[r2SCAN] FeRhPtCu (#216) (remark: metallic, and in good metals electrons carry most of the heat): bulk-to-shear modulus ratio = 2.73, speed of longitudinal sound waves = 5.02 km s⁻¹, transverse elastic wave velocity v_t = 2.49 km s⁻¹, mean sound speed = 2.79 km s⁻¹, T_Debye = 351 K, amorphous limit of the lattice thermal conductivity = 0.99 W/(m·K)